Simulation summary

formula	system	method	remark	result
the reaction Al(CH3CH(CH2)CH3)2* + Ni(tmeda)Cl2* → Al(CH3CH(CH2)CH3)2Cl* + Ni(tmeda)Cl* on Al/Ni-terminated NiAl(110)	tmeda: tetramethylethylenediamine	r2SCAN+rVV10//rev-vdW-DF2	this method puts whole depositions too far uphill	reaction energy (each species adsorbed separately) -0.77 eV
the reaction NH3* → NH2* + H* on Ru(10-15) precovered with 2.4 Me-amd per nm²	1.69 nm² cell, Me-amd: N,N'-dimethylacetamidinate	r2SCAN+rVV10//rev-vdW-DF2	not checked against measurements	reaction energy (each species adsorbed separately) -0.54 eV
elementary step Rh(CH$_{2}$CHCH$_{2}$)$_{2}$* + O* → Rh(CH$_{2}$CHCH$_{2}$)(CH$_{2}$CHCH)* + OH* on Rh(100)	-	RPBE//rev-vdW-DF2	this method puts whole depositions too far uphill	reaction energy (each species adsorbed separately) -0.26 eV
SiH$_{3}$Cl(ads) → SiH$_{3}$(ads) + Cl(ads) on NbSi$_{2}$(10$\bar{1}$2) (Si termination, Br precoverage 6.5 nm⁻²)	1.53 nm² cell	rev-vdW-DF2	not checked against measurements; the surface itself rearranges	reaction energy (each species adsorbed separately) 0.06 eV
Al(CH$_{3}$)F* dissociation to Al(CH$_{3}$)* + F* on the Al/Rh termination of RhAl(110), Al(CH$_{3}$)-precovered at 6.9 nm⁻²	1.01 nm² cell	RPBE//rev-vdW-DF2	this method puts whole depositions too far uphill; the layer rearranges into a higher form than its reference, and a lower one may exist; an adsorbed state may be short-lived; the surface itself rearranges	reaction energy (each species adsorbed separately) 0.10 eV
the reaction Hf(N(CH3)2)2(NH2)(Cp)* → Hf(N(CH3)2)2Cp(NH)* + H* on Hf/N-terminated HfN(100)	-	rev-vdW-DF2	this method puts whole depositions too far uphill	reaction energy (each species adsorbed separately) -0.57 eV
the reaction Ir(EtCp)* + O* → Ir(cyclo[C(CH2CH2)CHCHCHCH])* + OH* on Ir(100)	-	RPBE//rev-vdW-DF2	this method puts whole depositions too far uphill; an adsorbate's ring lies on the surface, and has nearly left its metal	reaction energy (each species adsorbed separately) 0.25 eV
Si(100)-(2×1), with one H on each dimer atom	etch step (*Si)2(*SiH)SiH + H(g) → (*Si)2SiH2 + *SiH (H• breaking the Si-Si dimer bond; doped with P; P in place of a subsurface Si, two bonds from the site), 1.18 nm² cell	RPBE//r2SCAN+rVV10	not checked against measurements; a state is metallic, and so sensitive to the k-mesh; for very heavy doping, and the dopant's effect is uncertain by about 0.1 eV	reaction energy (from the separated reactants to the product) -1.74 eV
GaF$_{3}$(01$\bar{1}$2) with one added GaF$_{3}$ unit	ligand transfer F* + Hhfac → hfac* + HF, which hands hfac to the added Ga atom (originally bonded to 6 F), 2.01 nm² cell	rev-vdW-DF2//r2SCAN+rVV10	not checked against measurements; a surface atom is also pulled from its site	reaction energy (from the separated reactants to the separated products) -0.35 eV; reaction energy (from the separated reactants to the adsorbed products, before desorption) -0.75 eV; desorption energy of the gaseous product 0.40 eV
splitting of surface-bound NiCl$_{2}$ into surface-bound NiCl and Cl on the Ni/Si-terminated (111) face of NiSi already carrying 7.8 adsorbed nickel atoms per square nanometer	1.16 nm² cell	r2SCAN+rVV10//rev-vdW-DF2	this method puts whole depositions too far uphill; it may split as it lands	reaction energy (each species adsorbed separately) -0.29 eV
Si$_{0.5}$Ge$_{0.5}$(100)-(2×1) slab with every dimer atom bonded to a single F	etch step (*Ge)(*GeF)(*Si)SiF + F(g) → (*Ge)(*GeF)SiF2 + *Si• (F• breaking the Si-Si back bond), at a site where one Si atom starts bonded to F at 1.59, Si at 2.36, Ge at 2.39, Ge at 2.47 Å, 1.22 nm² cell	r2SCAN+rVV10	not checked against measurements; a structure isn't fully relaxed; its electronic state is in doubt; one random arrangement of the alloy	reaction energy (from the separated reactants to the product) -3.73 eV
(100)-oriented NiO with a clean surface	etch step *OH + *OH → *O + H2O(g) (H2O forming from OH and a neighbouring OH; once the site has reacted with 2 HF), 1.38 nm² cell	HSE06-D3(BJ)//r2SCAN+rVV10	not checked against measurements; no Hubbard U; the initial surface may have a lower form; the reference surface relaxed to a lower form	reaction energy (to the separated products) 1.21 eV
GaN(0001) with F:Ga(top) = 3:4	ligand transfer F* + Hacac → acac* + HF, which hands acac to a top Ga atom (originally bonded to 3 N and 3 F), 1.40 nm² cell	r2SCAN+rVV10	not checked against measurements; other bonds change too; the polar slab has an unscreened field	reaction energy (from the separated reactants to the separated products) -1.61 eV; reaction energy (from the separated reactants to the adsorbed products, before desorption) -3.00 eV; desorption energy of the gaseous product 1.39 eV
Mo(PF$_{3}$)$_{2}$* dissociating to Mo(PF$_{3}$)* + PF$_{3}$* on Mo/Si-terminated tetragonal MoSi$_{2}$ (110)	-	RPBE//rev-vdW-DF2	this method puts whole depositions too far uphill; a ligand is bound by another atom than usual	reaction energy (each species adsorbed separately) -0.21 eV
(0001) face of β-Si$_{3}$N$_{4}$ bearing 6.0 NH$_{2}$ and 6.0 NH per 100 Å²	reaction N-Zr(NEtMe)3* + N2H4 → N-Zr(NEtMe)2(NHNH2)* + HNEtMe (co-reactant's ligand exchange; following N-H* + Zr(NEtMe)4 → N-Zr(NEtMe)3* + HNEtMe; the grafted Zr is bonded to one NH and one NH2 of the surface), 1.50 nm² cell	HSE06-D3(BJ)//r2SCAN+rVV10	not checked against measurements	reaction energy (from the separated reactants to the separated products) 0.30 eV; reaction energy (from the separated reactants to the separated products, at the best site found) -0.41 eV; reaction energy (from the separated reactants to the adsorbed products, before desorption) 0.23 eV; desorption energy of the gaseous product 0.07 eV
reaction Si2H6* + F* → SiH3SiH2* + HF* on Si-terminated PtSi(011) (axes b < a < c) precovered with 5.1 F per nm²	1.58 nm² cell	rev-vdW-DF2	not checked against measurements; it may split as it lands; the surface itself rearranges	reaction energy (each species adsorbed separately) 0.54 eV